Computed values

Within DFT (PBEsol), orthorhombic InGa3AsBi3 (Amm2, no. 38) is found to have a volume per atom of 31 Å³ per atom. tetragonal tricopper antimonide (Cu3Sb) (I4/mmm, no. 139) was studied in hybrid DFT (HSE06), where its volume per atom equals 15 Å³ per atom. trigonal Ga5AlP3As3 (P3m1, no. 156) was studied in PET-MAD-S 1.6 (machine-learned potential), where its bulk elastic modulus equals 71 GPa. Within hybrid DFT (HSE06), BaSrN6Cl2 (Pm) is found to have a volume per atom of 18 Å³ per atom. orthorhombic CdAsP (I2_12_12_1, no. 24) was studied in B1WC (remark: doubtful: it includes the strain energy of another functional's geometry), where its alloy formation enthalpy from the I4122 parent compounds CdAs2 and CdP2 equals 22.80 meV per atom. tetragonal LuSeF (P4/nmm, no. 129) was studied in SCAN+rVV10, where its volume per atom equals 16 Å³ per atom. Within PET-OMat-S (machine-learned potential), rhombohedral nickel stannate (NiSnO3) (R-3, no. 148) (-2.25% uniaxial strain parallel to [11-20]) is found to have a volume per atom of 11 Å³ per atom. Within hybrid DFT (HSE06), tetragonal MgTi2Cr (P4/mmm, no. 123) is found to have a N(E) within ~0.2 eV of EF of 0.342 states/eV per atom and a ⟨vF⟩ of 2.079 10⁵ m/s.